| formula | case | functional | remark | ω_harm [cm-1] |
|---|---|---|---|---|
| α-cristobalite SiO2(101) surface with 4.9 single silanol groups per nm² | band of the Si-O stretch of OH bonded to Hf and Si (one mode per cell) at the reacting site before the step O-HfI3* + H → O-HfI2* + HI (earlier: HfI4 binds at O-H and loses I as HI), cell covering 1.6 square nanometres | rev-vdW-DF2 | such values missed their lab check in r2SCAN+rVV10; less sure, as it couples to atoms that were held | 788 |